| Formula | Case | Theory | IP [eV] |
|---|---|---|---|
| (111)-oriented cubic GeTe surface | terminated by half a plane of Ge over Te, from the bulk band edges | HSE06 | 4.47 |